Calculated properties

| Compound | Symmetry | Case | Theory | Remark | Result | measured |
|---|---|---|---|---|---|---|
| ZrPtGa | P-62m | - | r2SCAN meta-GGA | - | density of states within about 0.2 eV of the Fermi energy 0.235 states/eV per atom | - |
| AlB4NSb4 | R3m | at 5 GPa | SG4 | doubtful: it relaxed to a cell whose proportions differ from the given one's by over 8% | density of states within about 0.2 eV of the Fermi energy 0.333 states/eV per atom | - |
| TiFeO3 | Pm-3m | - | DFT (PBEsol) | doubtful | density of states within about 0.2 eV of the Fermi energy 0.779 states/eV per atom; spin polarization ratio near the Fermi energy -75.51 %; maximum local spin moment 1.908 μB | TiFeO3 (R-3): ordered moment 4 μB (for Fe, approximate, neutron diffraction) |
| C40 vanadium disilicide | P6222 | uniaxial ε_[0001] = +2%, ε⊥ = 0 | MVS | - | density of states within about 0.2 eV of the Fermi energy 0.531 states/eV per atom | - |
| Sr2LiAuIn4 | Amm2 | - | vdW-DF3-opt1 | - | density of states within about 0.2 eV of the Fermi energy 0.457 states/eV per atom | - |
| NaDyO2 | R-3m | - | DFT (PBEsol) | doubtful: the average over energy may be far from the value at the Fermi level itself, and can even change the other way | density of states within about 0.2 eV of the Fermi energy 1.217 states/eV per atom | - |
| LaPdSi2 | Cmcm | - | DFT-LDA | - | density of states within about 0.2 eV of the Fermi energy 0.416 states/eV per atom | - |
| Pt2Pd3Ni3 | Pmmm | at the lattice parameters of Fe2Pd3Ni3 | vdW-DF-cx | - | density of states within about 0.2 eV of the Fermi energy 1.524 states/eV per atom; spin polarization ratio near the Fermi energy -43.40 %; maximum local spin moment 0.665 μB | - |
| Ti3WRu3Co | P4mm | - | DFT-LDA | - | density of states within about 0.2 eV of the Fermi energy 0.757 states/eV per atom; spin polarization ratio near the Fermi energy -7.96 %; maximum local spin moment 1.092 μB | - |
| Mo2RuCo | P4/mmm | - | WC | - | density of states within about 0.2 eV of the Fermi energy 0.904 states/eV per atom; mean Fermi speed 4.915 10⁵ m/s | - |
| CaPdZnGa2 | I-4m2 | at 2.5 GPa | r2SCAN meta-GGA | - | density of states within about 0.2 eV of the Fermi energy 0.431 states/eV per atom | - |
| Zr2WAu | P4/mmm | - | DFT-LDA | - | density of states within about 0.2 eV of the Fermi energy 0.790 states/eV per atom; mean Fermi speed 4.154 10⁵ m/s | - |